According to HSE06 on r2SCAN geometries, an In atom (bonded to 5 O and 1 H; to 6 O without the defect; 2.26 Å from the defect) at an O vacancy with one H 2.1 Å away (charge -1; as H on metal; the missing O was bonded to 2 Ga and 1 Zn; the metals nearest to the vacant site are Ga at 1.6 Å, Zn at 1.9 Å, Ga at 1.9 Å, Ga at 2.7 Å and Zn at 3.4 Å) in amorphous 2:1:1 indium-gallium-zinc oxide (remark: such values missed their lab check, which had only other elements; a learned potential made the glass; it may ionize in a larger cell; metals trap two of the electrons, and in HSE06 such forms are almost never as stable as charge +1) has a quadrupole coupling C_Q of ¹¹⁵In of 252 MHz.